{"compound": "Ta₃VNb₂Ru₂", "space_group": "Fmmm", "method": "LDA", "remark": "doubtful: it includes the strain energy of another functional's geometry", "E_mix (ref. Ta₂NbRu and V₂NbRu, both P4/mmm) [meV/atom]": 25.72}